Calculated properties

Pd in place of one Ir atom 0.8 Å below the Si-terminated IrSi(011) surface (axes b < a < c) was studied in rev-vdW-DF2, where its vertical position of Pd above the clean surface's outermost atoms equals -0.64 Å, its Δr(Pd) relative to the lattice site equals 0.21 Å, its Pd–Si NN distance equals 2.42 Å, its Pd–Ir NN distance equals 2.80 Å, its partial charge on Pd from Bader analysis equals -0.50 e and its maximum host-atom displacement Δr_max equals 0.12 Å.